Compound & Symmetry & Method & Result \\
\hline
BaC$_2$O$_4$·2H$_2$O & P2$_1$/c & r2SCAN+rVV10 & 2p orbital population per O atom (occupied states) 4.9; occupied O 2p band center relative to the valence band maximum -3.19 eV \\
ErAgTe$_2$ & P$\bar{4}$2$_1$m & r2SCAN+rVV10 & 4d orbital population per Ag atom (occupied states) 9.9; occupied Ag 4d band center relative to the valence band maximum -4.18 eV; 5d orbital population per Er atom (occupied states) 2.0; 5s orbital population per Te atom (occupied states) 1.7; occupied Te 5s band center relative to the valence band maximum -11.18 eV; 5p orbital population per Te atom (occupied states) 4.6 \\
RbPbVO$_5$ & C2/c & r²SCAN & 4p orbital population per Rb atom (occupied states) 6.0; occupied Rb 4p band center relative to the valence band maximum -7.78 eV; 6s orbital population per Pb atom (occupied states) 0.9; occupied Pb 6s band center relative to the valence band maximum -6.74 eV; 6p orbital population per Pb atom (occupied states) 0.8; occupied Pb 6p band center relative to the valence band maximum -3.26 eV \\
EuSn$_2$Br$_6$ & R$\bar{3}$m & r2SCAN+rVV10 & 5d orbital population per Eu atom (occupied states) 1.2; 4f orbital population per Eu atom (occupied states) 6.9; mean energy of the filled europium 4f states measured from the Fermi level -0.14 eV; 5s orbital population per Sn atom (occupied states) 2.0; mean energy of the filled tin 5s states measured from the Fermi level -7.10 eV; 5p orbital population per Sn atom (occupied states) 1.4 \\
Sc2CrInC & P4/mmm & r²SCAN & 5p orbital population per In atom (occupied states) 2.7; mean energy of the filled indium 5p states measured from the Fermi level -1.96 eV; 2p orbital population per C atom (occupied states) 3.5; mean energy of the filled carbon 2p states measured from the Fermi level -2.85 eV \\
Ba$_4$GeO & C2/c & r²SCAN & 5p orbital population per Ba atom (occupied states) 5.9; mean energy of the filled barium 5p states measured from the Fermi level -14.21 eV; 4s orbital population per Ge atom (occupied states) 1.8; mean energy of the filled germanium 4s states measured from the Fermi level -7.21 eV; 4p orbital population per Ge atom (occupied states) 4.2; mean energy of the filled germanium 4p states measured from the Fermi level -0.96 eV \\
TlCu2O2(SeO4)2 & C2/m & r²SCAN & 6s orbital population per Tl atom (occupied states) 2.0; mean energy of the filled thallium 6s states measured from the Fermi level -2.31 eV; 6p orbital population per Tl atom (occupied states) 0.4; mean energy of the filled thallium 6p states measured from the Fermi level -3.24 eV; 3d orbital population per Cu atom (occupied states) 9.0; mean energy of the filled copper 3d states measured from the Fermi level -3.41 eV \\
La$_2$Pt$_3$AlSn$_4$ & P$\bar{4}$m2 & r²SCAN & 5d orbital population per La atom (occupied states) 2.1; mean energy of the filled lanthanum 5d states measured from the Fermi level -2.48 eV; 4f orbital population per La atom (occupied states) 0.2; mean energy of the filled lanthanum 4f states measured from the Fermi level -1.71 eV; 5d orbital population per Pt atom (occupied states) 9.0; mean energy of the filled platinum 5d states measured from the Fermi level -3.64 eV \\
LiPaTa$_2$O$_8$ & C2/m & r²SCAN & 2p orbital population per O atom (occupied states) 4.8; occupied O 2p band center relative to the valence band maximum -2.39 eV \\
AmTiSiO$_5$ & Cc & r2SCAN+U & 6d orbital population per Am atom (occupied states) 1.0; occupied Am 6d band center relative to the valence band maximum -5.59 eV; 5f orbital population per Am atom (occupied states) 6.4; occupied Am 5f band center relative to the valence band maximum -0.59 eV; 3d orbital population per Ti atom (occupied states) 2.0; occupied Ti 3d band center relative to the valence band maximum -4.02 eV \\
Y$_2$Fe$_2$Al & Immm & r²SCAN & 4d orbital population per Y atom (occupied states) 2.2; mean energy of the filled yttrium 4d states measured from the Fermi level -1.86 eV; 3d orbital population per Fe atom (occupied states) 6.8; mean energy of the filled iron 3d states measured from the Fermi level -2.31 eV; 3p orbital population per Al atom (occupied states) 2.5; mean energy of the filled aluminum 3p states measured from the Fermi level -2.46 eV \\
CoAuF$_5$ & C2/c & r2SCAN+U & 3d orbital population per Co atom (occupied states) 7.1; occupied Co 3d band center relative to the valence band maximum -2.34 eV; 5d orbital population per Au atom (occupied states) 8.7; occupied Au 5d band center relative to the valence band maximum -3.92 eV; 2p orbital population per F atom (occupied states) 5.6; occupied F 2p band center relative to the valence band maximum -4.15 eV \\